First-principles data

AlN:In (layered hexagonal, planarity enforced, 8.33% of cation sites, adjacent (0001) planes filled sequentially), no applied stress or strain, modeled with an Al44In4N48 cell | HSE06 on r2SCAN+rVV10 geometries (remark: not checked against measurements) | valence band edge relative to the wurtzite VBM, with levels aligned at the anions: 0.85 eV | E_CBM − E_CBM(wurtzite), aligned at the anions: 0.40 eV
rocksalt AlN co-doped with 4.17% Be on the cation sublattice and 4.17% O on the anion sublattice, zero external stress, random alloy modelled by one Al46Be2N46O2 SQS | HSE06 on r2SCAN+rVV10 geometries (remark: not checked against measurements) | valence band edge relative to the wurtzite VBM, with levels aligned at the anions: 0.86 eV | E_CBM − E_CBM(wurtzite), aligned at the anions: 1.40 eV
rock salt Al0.67Sc0.33N with Be on 18.8% of the cation sites and compensating vacancies on 6.25% of the N sites, stress-free, one quasi-random Al23Sc16Be9N45 cell | HSE06 on r2SCAN+rVV10 geometries (remark: not checked against measurements) | valence band edge relative to the wurtzite VBM, with levels aligned at the anions: 0.41 eV | E_CBM − E_CBM(wurtzite), aligned at the anions: -0.20 eV
ZB AlN containing 8.33% lanthanum (cation basis), zero external stress, random alloy modelled by one Al44La4N48 SQS | HSE06 on r2SCAN+rVV10 geometries (remark: not checked against measurements) | valence band edge relative to the wurtzite VBM, with levels aligned at the anions: -0.05 eV | E_CBM − E_CBM(wurtzite), aligned at the anions: -0.44 eV
layered h-ZnO (constrained to planar sheets), at the equilibrium lattice parameters | HSE06 on r2SCAN+rVV10 geometries (remark: not checked against measurements) | valence band edge relative to the wurtzite VBM, with levels aligned at the anions: -0.15 eV | E_CBM − E_CBM(wurtzite), aligned at the anions: 0.04 eV
layered hexagonal Al0.75Sc0.25N (layers constrained to be planar) doped with 18.8% Zn on the cation sublattice and charge-compensated by 6.25% vacancies on the N sublattice, zero external stress, random alloy modelled by one Al27Sc12Zn9N45 SQS | HSE06 on r2SCAN+rVV10 geometries (remark: not checked against measurements) | valence band edge relative to the wurtzite VBM, with levels aligned at the anions: 0.60 eV | E_CBM − E_CBM(wurtzite), aligned at the anions: 0.24 eV
zinc blende AlN with B on 2.08% of the cation sites, stress-free, one quasi-random Al47BN48 cell | HSE06 on r2SCAN+rVV10 geometries (remark: not checked against measurements) | valence band edge relative to the wurtzite VBM, with levels aligned at the anions: -0.17 eV | E_CBM − E_CBM(wurtzite), aligned at the anions: -1.29 eV
cubic rocksalt (B1) AlN with zinc and titanium substituting 12.5% and 12.5% of the cations, respectively, zero external stress, random alloy modelled by one Al36Zn6Ti6N48 SQS | HSE06 on r2SCAN+rVV10 geometries (remark: not checked against measurements) | valence band edge relative to the wurtzite VBM, with levels aligned at the anions: 0.23 eV | E_CBM − E_CBM(wurtzite), aligned at the anions: -0.14 eV